First-principles data

- ZnSnN2 in P3m1: HSE06+D3 volume 11.8 Å³/atom
- GaGeO3 in P-31m: DFT-r2SCAN volume 12.5 Å³/atom